First-principles data

| formula | symmetry | system | functional | result |
|---|---|---|---|---|
| Mg3BeO4 | P1 | - | HSE06 | magnetic moment 0.00 μB per atom |
| Li3CaAgSeI4 | P3m1 | - | r²SCAN | bulk modulus B_0 22 GPa |
| Au5BO4 | P2/c | no spin | r²SCAN | cell volume per atom 14.1 Å^3/atom |
| hexagonal Co₃GaGe₂V₃ (21-31) | P-62m | - | r²SCAN | surface energy 2.04 J m-2 |